Calculated properties

1. Ti4MnBi2 [I4/mcm]: PET-OMat-S (machine-learned potential) ΔEf -0.3 eV per atom
2. ordered In0.4Al0.6Sb [Imm2]: HSE ΔEf -0.3 eV per atom
3. Ca2Ir2GaAl [C2/c]: HSE (remark: doubtful: it includes the strain energy of another functional's geometry) ΔEf -0.7 eV per atom
4. SrPdInGa3 [Cmcm]: PET-OMat-S (machine-learned potential) ΔEf -0.5 eV per atom